First-principles data

We ran PBEsol on germanium-site scandium in ZrGeO4 in I4_1/a, no. 88 (1 out of 8) and found that its total spin magnetic moment of the cell is 0.998 Bohr magnetons and its maximum spin magnetic moment on a single atom is 0.089 Bohr magnetons.
We ran vdW-DF-C09 on tellurium-site bromine in ordered MoSe1.5Te0.5 in P-6m2, no. 187 (1 out of 6) (remark: doubtful) and found that its total spin magnetic moment of the cell is 0.213 Bohr magnetons and its maximum spin magnetic moment on a single atom is 0.039 Bohr magnetons.
When a (100)-oriented surface of zirconium niobium silicide (Zr2NbSi2) in P4/mbm, no. 127 (10.3 Å thick film) is calculated with PBEsol, the density of electronic states g(E) within roughly 0.2 eV on either side of the Fermi level is 0.856 states/eV per atom.
When lead-site aluminum (site 1 of 2) in lead cadmium selenide (PbCdSe2) in C2/m, no. 12 (1 out of 12) is calculated with r2SCAN (remark: doubtful), the ΔE_sub is 0.51 eV.
When a neutral Ir-on-Ru antisite (site 4 of 5) in RuIr in Cm (30-atom cell) is calculated with PBEsol, the density of electronic states g(E) within roughly 0.4 eV on either side of the Fermi level is 0.939 states/eV per atom.
When strontium gallium niobium oxide (Sr2GaNbO6) in I4/m, no. 87 is calculated with N12 (remark: doubtful: it includes the strain energy of another functional's geometry), the formation energy per atom is -2.68 eV atom⁻¹.
When aluminum-site vanadium in magnesium aluminum oxide (MgAl2O4) in Cmcm, no. 63 (1 out of 12) is calculated with Hartree-Fock, the total spin magnetic moment of the cell is 2 Bohr magnetons and the maximum spin magnetic moment on a single atom is 1.707 Bohr magnetons.
We ran HSE06 on a neutral zinc vacancy (site 1 of 3) in magnesium cadmium zinc oxide (Mg3CdZn3O7) in Cm, no. 8 (28-atom supercell) and found that its theoretical maximum gap around the Fermi energy is 1.247 eV, its theoretical electronic gap between occupied and empty levels is 0.680 eV, its total spin magnetic moment of the cell is 2 Bohr magnetons and its maximum spin magnetic moment on a single atom is 0.537 Bohr magnetons.